First-principles data

F/a-HfO₂ at 6.7 F atoms nm⁻², surface F atom (bonded to Hf; accepting an H bond from N; 1.7 Å below the adsorbate-free surface's top heavy atom) beside intact adsorbed N2H4, at a coverage of 0.84/nm² / r2SCAN+rVV10 (remark: one small patch, and a learned potential made the glass; the surface is metastable, as it has a lower form; a bond of the surface opens) / F–Hf bond length 2.00 Å / length of the hydrogen bond accepted from nitrogen, measured between H and the acceptor 1.98 Å